Calculations on 1T-hafnium(IV) telluride [P-3m1, No. 164] with r2SCAN+D3(BJ) yield a formation energy of -0.99 eV/atom.
Calculations on a (001)-oriented slab of AuCuIn (thickness ≈ 14 Å, indices referred to the ordered cell) with hybrid DFT (HSE06) yield a density of states within about 0.2 eV of the Fermi level of 0.253 states/eV per atom.
With hybrid DFT (HSE06), we obtain for Zn_Ti^{0} in tetragonal Ti2NbZn [P4/mmm, No. 123] (calculated in a cell of 32 atoms) a density of states within about 0.4 eV of the Fermi level of 0.721 states/eV per atom.
With hybrid DFT (HSE06), we obtain for a neutral Se vacancy in MoSeTe [P63mc] (24-atom cell, from the pure elements) (remark: doubtful: it includes the strain energy of another functional's geometry) a formation energy of 3.43 eV.
Calculations on KHgTlTe [F-43m] with PET-MAD-S 1.6 (machine-learned potential) yield a formation energy of -0.59 eV/atom.
With DFT (r2SCAN), we obtain for Ba2Pd6GaAs [R-3m] a lattice constant a of 6.667 Å, a lattice constant c of 17.08 Å, a density of 8.015 g/cm³, a mean distance to the nearest neighbour of 2.621 Å and a shortest distance between two atoms of 2.445 Å.
With DFT (PBEsol), we obtain for monoclinic Ba2SrIn2As4 [C2/m, No. 12] a formation energy of -0.85 eV/atom.
Calculations on Au_Mg in chalcopyrite magnesium silicon arsenide (site fraction 1/16) with hybrid DFT (HSE06) (remark: doubtful: it includes the strain energy of another functional's geometry) yield a substitution energy of 1.97 eV.
With rev-vdW-DF2, we obtain for monoclinic Se4TeO [C2, No. 5] (remark: doubtful) an onset of strong absorption (10 per μm) of 1.390 eV and a refractive index at 589 nm of 4.583.
Calculations on Vac_Se^{0} (site 7 of 7) in trigonal ordered InSe0.875S0.125 [P3m1, No. 156] (48-atom simulation cell, with respect to the elemental phases) with DFT-LDA (remark: doubtful: it includes the strain energy of another functional's geometry) yield a formation energy of 2.46 eV.
With BLYP, we obtain for Sr2PdNiAs4 [Pm] (remark: doubtful: the average over energy may be far from the value at the Fermi level itself, and can even change the other way) a density of states within about 0.4 eV of the Fermi level of 0.396 states/eV per atom.
Calculations on In8PAs7 [R3m] with PBEsol+D3 (remark: doubtful: it includes the strain energy of another functional's geometry) yield a formation energy of -0.21 eV/atom.
Calculations on a (110)-oriented surface of tetragonal FeRh2Al3 [P4/mmm, No. 123] (thickness t = 4.1 Å) with DFT (PBEsol) yield a mean distance to the nearest neighbour of 2.471 Å, a distance between the film's outermost nuclei of 2.391 Å and a shortest distance between two atoms of 2.446 Å.
Calculations on Mo substituting for P in monazite-type BiPO4 [P21/c] (1 in 4) with DFT (PBEsol) (remark: doubtful: the result may have an error that comes from the set-up or the analysis) yield a largest spin moment on one atom of 0.447 μB.
With r2SCAN+SOC, we obtain for the (100) surface of TaPt5 [C2/m] (12.6 Å film) (remark: doubtful: it includes the strain energy of another functional's geometry) a surface energy of 2.10 J/m2.
With r2SCAN+SOC, we obtain for a (110)-oriented surface of tetragonal La4YGa5 [P4/mmm, No. 123] (thickness t = 7.8 Å) a work function of 3.33 eV.